{"compound": "clean β-Ga₂O₃(010)", "system": "ligand transfer O* + NbF5 → O-NbF4* + F*, which hands F to a top Ga atom (originally bonded to 3 O), cell area 1.37 nm²", "method": "HSE06-D3(BJ)//r²SCAN+rVV10", "remark": "not checked against measurements; a higher saddle may lie on the way; includes a rearrangement of the surface; the saddle may be that of another motion; the surface is metastable, as it has a lower form", "reverse reaction barrier [eV]": 1.11}
{"compound": "amorphous In-Ga-Zn oxide (In:Ga:Zn = 5:1:6)", "system": "Zn atom (bonded to 4 O; 2.78 Å from the defect) at an O vacancy with one H 2.5 Å away (charge -1; as H on metal; the missing O was bonded to 2 In and 2 Zn; the metals nearest to the vacant site are In at 1.6 Å, In at 1.9 Å, In at 2.5 Å, Zn at 2.5 Å and Zn at 2.8 Å)", "method": "r2SCAN", "remark": "such values missed their lab check; a learned potential made the glass; it may ionize in a larger cell; metals trap two of the electrons, and in HSE06 such forms are almost never as stable as charge +1; includes a lasting rearrangement of the glass", "⁶⁷Zn C_Q [MHz]": 29.3, "EFG asymmetry parameter η": 0.79}
{"compound": "2H-MoSe2", "space_group": "P63/mmc", "system": "Ba on Mo's site", "method": "HSE06", "remark": "a charge may not be stable; a further charge may be stable", "most positive stable charge [e]": 1, "lowest stable charge state [e]": -2}
{"compound": "Ge-Ge + O complex at a regular bond near the GeO₂/Ge(001) interface", "system": "z = 1.1 Å into Ge, with z = 0 at interface 1", "method": "HSE06", "remark": "one site in one model", "net spin moment, q = 0 [μB]": 0.00, "length of the shortest bond formed by the O atom, with Ge, charge state 0 [Å]": 1.769, "IAO partial charge on O (charge state 0) [e]": -0.85}
{"compound": "amorphous InGaZnO4 with 6.9 OH per nm²", "system": "band of the Mo-O stretch of O bonded to Mo (the lower in wavenumber of 2 such; one mode per cell) at the reacting site after the step O-H* + O-MoO2Cl* → (O)2MoO2* + HCl (earlier: MoO2Cl2 binds at O-H and loses Cl as HCl), 1.2 nm² cell", "method": "rev-vdW-DF2", "remark": "not checked against measurements; one small patch, and a learned potential made the glass; the product may have lower forms", "I_IR per cell (E ⊥ surface) [km/mol]": 69}
{"compound": "β-Si₃N₄", "system": "aluminum-boron pair (AlSi–BSi), charge -1, spin 1/2, about Cs symmetry, nucleus: Si with 4 N at 1.71 to 1.78 Å, 1.78 Å from the atom with the most spin", "method": "HSE06", "remark": "the isotropic part lacks core polarization", "isotropic part of the ²⁹Si hyperfine tensor [MHz]": 29.9, "²⁹Si anisotropic hyperfine parameter b (with A∥ = a + 2b) [MHz]": -0.48}
{"compound": "Ru2Al3", "space_group": "I4/mmm", "system": "Ir migration by the vacancy mechanism, on Ru's site, paired with a vacancy of Ru", "method": "RPBE on r²SCAN geometries", "remark": "not checked against measurements", "E_b(solute–vacancy), with E_b > 0 for attraction [eV]": 0.08}
{"compound": "2H-MoS₂", "system": "substitutional iodine on the sulfur site (IS)", "method": "DD-RSH-CAM", "remark": "a charge may not be stable; this method missed its lab check", "(0/-) defect level above the top of the valence band [eV]": 1.33, "(0/-) defect level below the bottom of the conduction band [eV]": 0.04}